SnGe (P-3m1)
functional: DFT-PBEsol
volume: 28.7 Å3/atom